With LDA, we obtain for Sc2Co3PtAg2 (Fmmm) (remark: doubtful: it includes the strain energy of another functional's geometry) an energy of mixing from ScPt2Ag and ScCo2Ag in the P4/mmm structure of 7.790 meV/atom.